DFT results

With r²SCAN+rVV10//rev-vdW-DF2, we obtain for CHOH adsorbed on Mo(110) precovered with 2.7 N(CH3)2 per nm² (1.12 nm² cell) (remark: the same calculation in rev-vdW-DF2 missed its lab check on clean surfaces; an adsorbed state may be short-lived) a ΔΔE_ads vs. clean surface (positive = weaker binding) of -0.03 eV.
With rev-vdW-DF2, we obtain for SiH$_{2}$I adsorbed on Si-terminated Mo$_{3}$Si(110) precovered with 7.4 Br per nm² (1.35 nm² surface supercell) (remark: this method missed its lab check on clean surfaces; the layer rearranges into a higher form than its reference, and a lower one may exist; an adsorbed state may be short-lived) a ΔΔE_ads vs. clean surface (positive = weaker binding) of 1.59 eV.
With r²SCAN+rVV10//rev-vdW-DF2, we obtain for RhH(CO)$_{4}$ on CO-precovered Rh(111) (6.0 CO/nm²) (1.01 nm² surface supercell) (remark: the same calculation in rev-vdW-DF2 missed its lab check on clean surfaces; a ligand is bound by another atom than usual; an adsorbed state may be short-lived; it may split as it lands; a bond is so stretched that an adsorbate may be little more than its pieces; the slab's lower magnetic state isn't used; it binds differently on the clean surface) a ΔΔE_ads vs. clean surface (positive = weaker binding) of 0.46 eV.
With RPBE//rev-vdW-DF2, we obtain for CO adsorbed on Si-terminated NiSi2(111) precovered with 15.6 Si per nm² (1.15 nm² cell) (remark: the same calculation in rev-vdW-DF2 missed its lab check on clean surfaces; it binds differently on the clean surface) a ΔΔE_ads vs. clean surface (positive = weaker binding) of 0.06 eV.
With RPBE//rev-vdW-DF2, we obtain for IrCl₃ adsorbed on Cl-precovered Ir(111) with 7.8 Cl atoms per nm² (cell cross-section 1.03 nm^2) (remark: the same calculation in rev-vdW-DF2 missed its lab check on clean surfaces; the layer rearranges into a higher form than its reference, and a lower one may exist; an adsorbed state may be short-lived; it may split as it lands; the search may have missed a lower arrangement of the layer) a ΔΔE_ads vs. clean surface (positive = weaker binding) of 3.12 eV.
With rev-vdW-DF2, we obtain for Si$_{2}$H$_{6}$ adsorbate on RhSi(011) in the MnP structure type (axis setting b < a < c), Si-terminated and precovered with 8.8 Cl atoms per nm² (1.58 nm² surface supercell) (remark: this method missed its lab check on clean surfaces; an adsorbed state may be short-lived; it binds differently on the clean surface) a ΔΔE_ads vs. clean surface (positive = weaker binding) of 0.55 eV.
Calculations on SiH2I2 adsorbed on Co/Si-terminated CoSi(100) precovered with 5.1 I per nm² (1.17 nm² cell) with RPBE//rev-vdW-DF2 (remark: the same calculation in rev-vdW-DF2 missed its lab check on clean surfaces; it may split as it lands; an adsorbate has partly split; an adsorbed state may be short-lived; the search may have missed a lower arrangement of the layer; it binds differently on the clean surface) yield a ΔΔE_ads vs. clean surface (positive = weaker binding) of 1.46 eV.
With rev-vdW-DF2, we obtain for IrF$_{6}$ adsorbate on the Si-terminated (011) surface of IrSi (axis setting b < a < c) precovered with 7.6 I atoms per nm² (1.57 nm² surface supercell) (remark: this method missed its lab check on clean surfaces; the layer rearranges into a higher form than its reference, and a lower one may exist; it may split as it lands) a ΔΔE_ads vs. clean surface (positive = weaker binding) of 1.93 eV.
Calculations on the NH$_{3}$ adsorbate on the Ru(10$\bar{1}$5) slab with a pre-existing adlayer of 1.8 Cp rings/nm² (1.69 nm² surface supercell) with rev-vdW-DF2 (remark: this method missed its lab check on clean surfaces; the clean surface's cell may differ in width) yield a ΔΔE_ads vs. clean surface (positive = weaker binding) of 0.30 eV.
With r²SCAN+rVV10//rev-vdW-DF2, we obtain for HCl on P-precovered (6.2 P/nm²) Ru/Si-terminated CsCl-type RuSi(110) (0.97 nm² surface supercell) (remark: the same calculation in rev-vdW-DF2 missed its lab check on clean surfaces; it binds differently on the clean surface) a ΔΔE_ads vs. clean surface (positive = weaker binding) of 0.03 eV.
With rev-vdW-DF2, we obtain for TiBr$_{4}$ adsorbed on Al-terminated Al$_{3}$Ti(110) precovered with 17.1 H per nm² (1.4 nm² surface supercell) (remark: this method missed its lab check on clean surfaces; the program warned about an electronic state; the search may have missed a lower arrangement of the layer; it binds differently on the clean surface) a ΔΔE_ads vs. clean surface (positive = weaker binding) of 0.98 eV.
With RPBE//rev-vdW-DF2, we obtain for Al(CH3CH(CH2)CH3)3 adsorbed on Al-terminated RuAl(100) precovered with 1.2 dmbd per nm² (1.61 nm² cell, dmbd: 2,3-dimethylbutadiene) (remark: the same calculation in rev-vdW-DF2 missed its lab check on clean surfaces; it binds differently on the clean surface) a ΔΔE_ads vs. clean surface (positive = weaker binding) of 0.53 eV.
With r²SCAN+rVV10//rev-vdW-DF2, we obtain for SiH$_{3}$SiHSiH$_{3}$ on the CH$_{3}$O-modified NbSi$_{2}$(10$\bar{1}$2) slab (silicon termination, initial CH$_{3}$O surface density 7.8 per nm²) (1.53 nm² surface supercell) (remark: the same calculation in rev-vdW-DF2 missed its lab check on clean surfaces; the surface itself rearranges; the layer rearranges into a higher form than its reference, and a lower one may exist; an adsorbed state may be short-lived) a ΔΔE_ads vs. clean surface (positive = weaker binding) of 2.38 eV.
Calculations on SiHCl$_{2}$ adsorbed at Ni/Si-terminated NiSi(111) with 1.3 nm⁻² of pre-adsorbed iPr-amd (1.54 nm² cell, iPr-amd: N,N'-diisopropylacetamidinate) with rev-vdW-DF2 (remark: this method missed its lab check on clean surfaces; the clean surface's cell may differ in width) yield a ΔΔE_ads vs. clean surface (positive = weaker binding) of 0.06 eV.
With rev-vdW-DF2, we obtain for WO$_{2}$Cl$_{2}$/CH$_{3}$-covered tetragonal WSi$_{2}$(112) (Si-terminated, 4.8 CH$_{3}$/nm²) (1.24 nm² surface supercell) (remark: this method missed its lab check on clean surfaces; the surface itself rearranges; the layer rearranges into a higher form than its reference, and a lower one may exist; it may split as it lands) a ΔΔE_ads vs. clean surface (positive = weaker binding) of 1.80 eV.
With optB88-vdW//rev-vdW-DF2, we obtain for Ni(CO)$_{4}$ on the Ni-terminated (100) surface of δ-Ni$_{2}$Si (axes b < a < c) bearing 5.7 CH$_{3}$ species per nm² (1.05 nm² surface supercell) (remark: the same calculation in rev-vdW-DF2 missed its lab check on clean surfaces; the layer rearranges into a higher form than its reference, and a lower one may exist; it may split as it lands; an adsorbed state may be short-lived) a ΔΔE_ads vs. clean surface (positive = weaker binding) of 0.54 eV.
Calculations on Mo(N(CH3)2)4 adsorbed on Si-terminated tetragonal MoSi2(112) precovered with 4.8 CH3 per nm² (1.65 nm² cell) with optB88-vdW//rev-vdW-DF2 (remark: the same calculation in rev-vdW-DF2 missed its lab check on clean surfaces; an adsorbed state may be short-lived; it binds differently on the clean surface) yield a ΔΔE_ads vs. clean surface (positive = weaker binding) of 2.18 eV.
Calculations on H-precovered (13.2 atoms/nm²), Si-terminated C54-TiSi$_{2}$(111) with adsorbed Ti(C$_{6}$H$_{6}$)$_{2}$ (1.82 nm² surface supercell) with optB88-vdW//rev-vdW-DF2 (remark: the same calculation in rev-vdW-DF2 missed its lab check on clean surfaces; the surface itself rearranges; the layer rearranges into a lower form than its reference; the layer has a lower arrangement that the search missed; the search may have missed a lower arrangement of the layer; may include a further rebuilding of the surface; it binds differently on the clean surface) yield a ΔΔE_ads vs. clean surface (positive = weaker binding) of 0.22 eV.
With optB88-vdW//rev-vdW-DF2, we obtain for AlH(CH$_{3}$)* on Al-terminated θ-CuAl$_{2}$(001) with 6.8 I* per nm² already present (1.46 nm² surface supercell) (remark: the same calculation in rev-vdW-DF2 missed its lab check on clean surfaces; the surface itself rearranges; it binds differently on the clean surface) a ΔΔE_ads vs. clean surface (positive = weaker binding) of -0.30 eV.
Calculations on Co(acac)3 adsorbed on Si-terminated CoSi2(111) precovered with 4.0 I per nm² (1.49 nm² cell, acac: acetylacetonate) with RPBE//rev-vdW-DF2 (remark: the same calculation in rev-vdW-DF2 missed its lab check on clean surfaces; it binds differently on the clean surface) yield a ΔΔE_ads vs. clean surface (positive = weaker binding) of -1.05 eV.
With r²SCAN+rVV10//rev-vdW-DF2, we obtain for TiCpCl3 adsorbed on Al-terminated γ-TiAl(110) precovered with 6.6 H per nm² (1.37 nm² cell) (remark: the same calculation in rev-vdW-DF2 missed its lab check on clean surfaces; the energy of spin polarization is rev-vdW-DF2's; the layer rearranges into a lower form than its reference; the slab's lower magnetic state isn't used; it binds differently on the clean surface) a ΔΔE_ads vs. clean surface (positive = weaker binding) of -0.94 eV.
With optB88-vdW//rev-vdW-DF2, we obtain for AlH3(N(CH3)3) adsorbed on Al/Ni-terminated NiAl(110) precovered with 3.7 (Cp) per nm² (1.64 nm² cell) (remark: the same calculation in rev-vdW-DF2 missed its lab check on clean surfaces; the layer rearranges into a higher form than its reference, and a lower one may exist; the clean surface's cell may differ in width) a ΔΔE_ads vs. clean surface (positive = weaker binding) of 0.59 eV.